Simulation summary

low-cristobalite SiO2(101) with 4.9 single silanol groups per square nanometre, reaction O-BCl2* + H → O-BCl* + HCl (ligand's removal by a hydrogen atom; following O-H* + BCl3 → O-BCl2* + HCl; the grafted B is bonded to one O of the surface), periodic surface cell, 1.63 nm² by rev-vdW-DF2//r2SCAN+rVV10 (remark: not checked against measurements) -> activation energy from the adsorbed state 0.70 eV, apparent barrier referenced to separated reactants 0.61 eV, reverse barrier height with respect to the products in their adsorbed state 0.47 eV, overall reaction barrier, maximum energy rise from any state to a subsequent state, including product desorption 0.70 eV